Task: estimate the PET-OMat-S (machine-learned potential) result for In$_{6}$ZrHf (I4mm) (periodic 1/1 multilayer).
Answer: G$_{Hill}$ 32.09 GPa, VRH Young's modulus 84.25 GPa, highest phonon frequency at q = 0 for the cell used in the calculation 162.7 cm-1, Poisson's ratio (Voigt–Reuss–Hill average) 0.313, longitudinal wave velocity of the polycrystalline aggregate 3.685 km/s and polycrystalline shear wave velocity 1.923 km/s

Q: What does PBEsol give for RhCoBaAsP (C222) (periodic 1/1 multilayer)?
A: The mean atomic volume is 19 A^3/atom.

Task: estimate the PET-OMAD-S (machine-learned potential) result for Al$_{2}$Pd$_{4}$NbTi (P$\bar{3}$m1) (periodic 2/2 multilayer).
Answer: ΔH$_{f}$ -0.6 eV atom⁻¹

Task: estimate the HSE12 result for PtNiCo$_{6}$ (P4/mmm) (periodic 2/2 multilayer).
Answer: total magnetic moment per atom 1.6 μ_B/atom

Task: estimate the PBEsol result for RuPt$_{5}$ (Cmmm).
Answer: ΔH$_{f}$ 0.0 eV atom⁻¹

Task: estimate the HSE06 result for Nb$_{2}$GaScO$_{8}$ (P2) (periodic 1/1 multilayer).
Answer: mass per unit volume 5.347 g cm⁻³, avg. NN distance r$_{NN}$ 1.919 Å, lattice constant a 4.711 Å, b 5.638 Å, unit-cell parameter c 5.010 Å and β (conventional cell) 90.22 degrees

Q: What does vdW-DF2 give for PtCsFrH$_{2}$ (I4mm) (periodic 3/3 multilayer)?
A: The ΔH$_{f}$ is -0.4 eV atom⁻¹.

Task: estimate the HSE06 result for rock-salt PbTe (Fm-3m).
Answer: lattice constant a 6.518 Å, mass per unit volume 8.032 g cm⁻³, avg. NN distance r$_{NN}$ 3.259 Å and average bond length from Pb to its 6 closest atoms 3.259 Å
In experiments on it, a = 6.452 Å (cubic, 298 K) and the density is 8.25 g/cm³ (NaCl type, X-ray density from lattice constant).

Task: estimate the RPA@r2SCAN result for Nb$_{2}$MgC (R$\bar{3}$m).
Answer: ΔH$_{f}$ -0.3 eV atom⁻¹

Task: estimate the PBEsol result for Sn$_{2}$PbS$_{2}$Te (Cmc2$_{1}$) (remark: doubtful).
Answer: hole effective mass (harmonic mean over directions) 0.262 m_e

Task: estimate the rev-vdW-DF2 result for TiCl2I2 (Cmmm).
Answer: mean atomic volume 29 A^3/atom

Task: estimate the r²SCAN result for TaNbB4 (P6/mmm) (2 + 2 superlattice).
Answer: N(E) within ~0.4 eV of E$_{F}$ 0.334 states/eV per atom, G$_{Hill}$ 208.4 GPa, VRH Young's modulus 509.5 GPa, single-crystal elastic constant C11 617.2 GPa, single-crystal elastic constant C12 133.0 GPa and single-crystal elastic constant C13 204.6 GPa

Q: What does r2SCAN-L give for WIr4 (I4/m) (remark: doubtful: it includes the strain energy of another functional's geometry)?
A: The ΔH$_{f}$ is -0.2 eV atom⁻¹.

Q: What does PBEsol give for GdCsSeS (P2/c) (periodic 2/2 multilayer)?
A: The total magnetic moment per atom is 1.8 μ_B/atom.

Q: What does HSE06+D3(BJ) give for NbSeSH (R3m) (periodic 1/1 multilayer)?
A: The calculated E$_{gap}$ is 1.9 eV.

Q: What does PBEsol+DMFT give for LaCo2BC (I4mm)?
A: The largest long-lived d-shell local moment in the paramagnetic state is 0.059 Bohr magnetons, the maximum equal-time d-shell moment is 1.430 Bohr magnetons and the QP mass enhancement is 1.130.

Task: estimate the HSE06 result for Cu$_{3}$SrSi (P4/nmm).
Answer: N(E) within ~0.4 eV of E$_{F}$ 0.385 states/eV per atom

Q: What does PET-OMat-S (machine-learned potential) give for Ni$_{4}$Fe$_{2}$NbTa (P4/mmm) (periodic 1/1 multilayer)?
A: The ΔH$_{f}$ is -0.2 eV atom⁻¹.

Task: estimate the SCAN result for PdLaGe$_{2}$Si (I4mm).
Answer: N(E) within ~0.4 eV of E$_{F}$ 0.262 states/eV per atom

Q: What does PBEsol give for PdNiCo$_{8}$ (Pmmm) (periodic 1/1 multilayer)?
A: The total magnetic moment per atom is 1.4 μ_B/atom.

Q: What does PBEsol give for InScTeSe (Pm) (periodic 1/1 multilayer)?
A: The average bond length from Te to its 3 closest atoms is 2.917 Å and the average bond length from Se to its 3 closest atoms is 2.695 Å.

Task: estimate the r²SCAN result for GaInZrTa (P4mm).
Answer: ΔH$_{f}$ -0.3 eV atom⁻¹

Q: What does vdW-DF2 give for MgZnC3 (P2/m) (1 + 1 superlattice)?
A: The calculated E$_{gap}$ is 0.6 eV.

Task: estimate the PET-OMAD-S (machine-learned potential) result for Zn$_{5}$CdSe$_{3}$S$_{3}$ (R3) (periodic 2/2 multilayer).
Answer: ΔH$_{f}$ -0.7 eV atom⁻¹